r2SCAN gives an O atom (bonded to 1 In, 1 Ga and 1 Zn; 2.62 Å from the defect) at an O vacancy holding two H (charge 0; as two H on metals; the missing O was bonded to 2 In and 1 Zn; nearest metals In at 2.0 Å, Zn at 2.1 Å, In at 2.1 Å, Zn at 3.6 Å and Zn at 3.6 Å) in a-InGaZnO4 at a low density of 5.53 g/cm³ (remark: not checked against measurements; a learned potential made the glass; with the core hole its sign may differ) an initial-state chemical shift of the O 1s binding energy from its mean in the defect-free film of -0.08 eV and an O 1s binding energy shift without final-state effects, relative to the same atom in the absence of the defect of 0.19 eV.